Calculated properties

formula  symmetry  system  functional  remark  result
orthorhombic RhSi  Pnma  migration of the argon interstitial, at rest Ar takes a site of Si and pushes that atom out, fastest direction [010], 1 bar Ar, dilute limit, no compound formation  RPBE + harmonic transition-state theory on rescaled r²SCAN geometries and vibrations  not checked against measurements; the small cell strains the interstitial, raising its energy; the small cell strains the saddle, raising its energy; one saddle of the network is mostly a move of host atoms, with an assumed prefactor; a lower path may have been missed  log10 permeability in atoms/(m·s) at 100 °C -127.9; log10 permeability in atoms/(m·s) at 400 °C -64.4; log10 permeability in atoms/(m·s) at 800 °C -34.8
alpha-quartz SiO2  -  (P(Si)–P(Si)) defect complex, total spin moment of 1 μB in the +1 charge state and 0 μB in the 0 charge state  HSE06 + one-dimensional multiphonon theory  one charge is never the lowest (negative U); one vibration describes it poorly; from an extrapolated curve; other routes probably dominate; such values missed their lab check badly, and real capture can be far faster  direct MPE electron capture cross section at 300 K (initial charge +1) 6.6e-17 cm²; direct MPE electron capture cross section at 150 K (initial charge +1) 3e-17 cm²; direct MPE electron capture cross section at 450 K (initial charge +1) 1.7e-16 cm²; Cn (300 K, direct multiphonon capture, defect charge q = +1 before capture) 1.1e-09 cm³/s; Eσ for electron capture near 300 K, initial charge state q = +1 0.05 eV
the gas-phase ion-pair formation e⁻ + MnCp(CO)(PF3) → MnCp(CO)⁺ + PF3⁻ + e⁻  -  -  B2GP-PLYP-D3(BJ)//ωB97X-D3(BJ)  not checked against measurements; a ground state's spin is unsure; spin-contaminated  thermochemical threshold at 0 K 7.74 eV
NiSi2  Fm-3m  Rh migration by the vacancy mechanism, on Si's site, paired with a vacancy of Si  r2SCAN meta-GGA  -  Bader charge on Rh at the saddle point -1.81 e; magnetic moment of Rh at the transition state 0 Bohr magnetons; defect relaxation volume in the saddle-point configuration -5.0 Å3; d_min(Rh-Si) at the TS 2.25 Å; d_min(Rh-Ni) at the TS 2.63 Å
monoclinic ZrO2  P21/c  vanadium-on-zirconium substitution, charge -2, spin 3/2, about C1 symmetry, nucleus: V with 6 O at 2.05 to 2.30 Å, part of the defect and with the most spin  HSE06 hybrid DFT  transition-metal guests' couplings missed their lab check; the orbital term is left out, and may be large  isotropic part of the ⁵¹V A tensor -145 MHz; dipolar ⁵¹V hyperfine coupling T (A∥ = a_iso + 2T) 5.15 MHz
HBr on fluorinated cubic bixbyite Y2O3(111) at 9.3 F nm⁻²  -  coverage 0.52 per nm², reacted: split into Br (on Y) and H (on O), 1 Br-H bond opened  rev-vdW-DF2//r²SCAN+rVV10  not checked against measurements; one of several forms of this termination; other products may be lower  adsorption energy with surface reaction, referenced to the gas-phase molecule (exothermic negative) -1.49 eV
bare C54-TiSi2(001)  -  Br atom (bonded to 2 Ti of the surface) of adsorbed atomic Br, coverage 0.64 per nm²  RPBE ΔSCF on r²SCAN+rVV10 geometries  not checked against measurements; the thin slab distorts; the surface is metastable, as it has a lower form; includes a rearrangement of the slab; a bond of the surface opens  Br 3d5/2 BE shift (after adding the work function of the surface without adsorbates, reference: Br attached to H in HBr vapor) -4.54 eV
Si self-diffusion along the Σ3 (111)[1-10] symmetric tilt grain boundary in diamond-cubic Si  -  charge state 0  DD-PBE0  not checked against measurements; its electronic state is unsure  silicon vacancy migration barrier in the [1-10] direction 0.35 eV; silicon vacancy migration barrier in the [11-2] direction 0.35 eV
gas-phase dissociative electron attachment e⁻ + NbCl4(NHtBu) → NbCl4⁻ + NHtBu  -  -  r²SCAN-D4//ωB97X-D3(BJ)  not checked against measurements  thermochemical threshold at 0 K 0.22 eV
amorphous In2O3  -  O atom (bonded to 4 In; 3.20 Å from the defect) at an O vacancy (charge +2; the missing O was bonded to 4 In; nearest metals In at 2.4 Å, In at 2.4 Å, In at 2.4 Å, In at 2.5 Å and In at 3.1 Å)  HSE06 on r²SCAN geometries  such values missed their lab check; a learned potential made the glass  ¹⁷O quadrupolar coupling constant C_Q 3.52 MHz
bilayer WSi2N4 in the parallel AbBcBbA BcCaCcB configuration  -  +2% equibiaxial strain, bottom-up stacking notation, uppercase anions  optB86b-vdW  not checked against measurements  valence-band maximum (VBM) vs. vacuum above the slab -4.944 eV; CB edge position vs. top vacuum level -3.533 eV
YAG (Y3Al5O12)  Ia-3d  Fe(Y)  DD-RSH-CAM  a further charge may be stable; this method missed its lab check  lowest thermodynamically stable charge state -1 e